First-principles data

gaseous FeCpMe(CO)⁻, doublet, anion of: carbonyl(cyclopentadienyl)(methyl)iron; ωB97M-V//ωB97X-D3(BJ); E_el(quartet) − E_el(doublet): 0.35 eV
gaseous NiCl2(SMe2)⁺, doublet, cation of: dichloro(dimethyl sulfide)nickel; B2GP-PLYP-D3(BJ)//ωB97X-D3(BJ) (remark: a ground state's spin is unsure); E_el(quartet) − E_el(doublet): -0.01 eV
gaseous Mo(CO)2(PF3)⁺, doublet, cation of: dicarbonyl(trifluorophosphine)molybdenum; PBE0-D3(BJ)//ωB97X-D3(BJ); E_el(quartet) − E_el(doublet): 0.30 eV
gaseous MoBr2(CO)2⁺, doublet, cation of: dibromodicarbonylmolybdenum; r²SCAN-D4//ωB97X-D3(BJ); E_el(quartet) − E_el(doublet): 0.58 eV
gaseous Ir(NMe2)⁺, doublet, cation of: (dimethylamido)iridium; PBE0-D3(BJ)//ωB97X-D3(BJ) (remark: a ground state's spin is unsure); E_el(quartet) − E_el(doublet): 0.04 eV
gaseous RhCl2(NH2)⁻, doublet, anion of: amidodichlororhodium; r²SCAN-D4//ωB97X-D3(BJ); E_el(quartet) − E_el(doublet): 0.47 eV
gaseous PtOBr, name: bromooxoplatinum; r²SCAN-D4//ωB97X-D3(BJ) (remark: a ground state's spin is unsure); E_el(quartet) − E_el(doublet): 0.26 eV
gaseous WMe4⁻, doublet, anion of: tetramethyltungsten; r²SCAN-D4//ωB97X-D3(BJ); E_el(quartet) − E_el(doublet): 0.36 eV
gaseous W(CO)(NO), name: carbonyl(nitrosyl)tungsten; B2GP-PLYP-D3(BJ)//ωB97X-D3(BJ) (remark: the quartet is spin-contaminated, so the true gap may differ much; spin-contaminated); E_el(quartet) − E_el(doublet): 0.58 eV
gaseous Co(CO)(NO)⁺, doublet, cation of: carbonyl(nitrosyl)cobalt; r²SCAN-D4//ωB97X-D3(BJ); E_el(quartet) − E_el(doublet): 0.39 eV
gaseous FeCp(SiH3)(CO)⁺, doublet, rearranged, cation of: carbonyl(cyclopentadienyl)(silyl)iron; r²SCAN-D4//ωB97X-D3(BJ) (remark: a ground state's spin is unsure); E_el(quartet) − E_el(doublet): 0.79 eV
gaseous Mo(CO)(NO), name: carbonyl(nitrosyl)molybdenum; B2GP-PLYP-D3(BJ)//ωB97X-D3(BJ) (remark: the quartet is spin-contaminated, so the true gap may differ much; a ground state's spin is unsure; spin-contaminated); E_el(quartet) − E_el(doublet): 0.28 eV
gaseous FeCpH(CO)2⁺, doublet, cation of: dicarbonyl(cyclopentadienyl)hydridoiron; ωB97M-V//ωB97X-D3(BJ); E_el(quartet) − E_el(doublet): 0.16 eV
gaseous Mo(C4H6)(CO)⁺, doublet, cation of: (butadiene)(carbonyl)molybdenum; ωB97M-V//ωB97X-D3(BJ) (remark: a ground state's spin is unsure); E_el(quartet) − E_el(doublet): 0.07 eV
gaseous NiH(acac)⁺, doublet, cation of: (acetylacetonato)hydridonickel; ωB97M-V//ωB97X-D3(BJ); E_el(quartet) − E_el(doublet): 0.16 eV
gaseous Re(O)H⁺, doublet, cation of: hydridooxorhenium; PBE0-D3(BJ)//ωB97X-D3(BJ) (remark: a ground state's spin is unsure); E_el(quartet) − E_el(doublet): -0.03 eV
gaseous FeBr2(CO)4⁺, doublet, cation of: dibromotetracarbonyliron; ωB97M-V//ωB97X-D3(BJ); E_el(quartet) − E_el(doublet): 0.60 eV
gaseous MoMe(CO)2, name: dicarbonyl(methyl)molybdenum; r²SCAN-D4//ωB97X-D3(BJ); E_el(quartet) − E_el(doublet): 0.52 eV
gaseous RuI2(CO)⁺, doublet, cation of: carbonyldiiodoruthenium; B2GP-PLYP-D3(BJ)//ωB97X-D3(BJ) (remark: a ground state's spin is unsure); E_el(quartet) − E_el(doublet): 0.21 eV
gaseous Ta(NtBu)H⁻, doublet, anion of: (tert-butylimido)hydridotantalum; PBE0-D3(BJ)//ωB97X-D3(BJ); E_el(quartet) − E_el(doublet): 0.18 eV
gaseous ReO(NMe2)⁻, doublet, anion of: (dimethylamido)oxorhenium; B2GP-PLYP-D3(BJ)//ωB97X-D3(BJ); E_el(quartet) − E_el(doublet): 0.35 eV
gaseous Ta(OMe)2, name: dimethoxotantalum; B2GP-PLYP-D3(BJ)//ωB97X-D3(BJ) (remark: a ground state's spin is unsure); E_el(quartet) − E_el(doublet): 0.26 eV
gaseous Ru(EtCp), name: (ethylcyclopentadienyl)ruthenium; ωB97M-V//ωB97X-D3(BJ); E_el(quartet) − E_el(doublet): 0.29 eV
gaseous ZrEt, name: ethylzirconium; r²SCAN-D4//ωB97X-D3(BJ) (remark: a ground state's spin is unsure); E_el(quartet) − E_el(doublet): -0.14 eV